Computed values

Q: What does r2SCAN give for Pt diffusion along the Σ11 (113)[1-10] symmetric tilt grain boundary in fcc Ir (remark: this method missed its lab check)?
A: The E_seg relative to the most stable bulk Ir site (negative = bound) is -0.18 eV.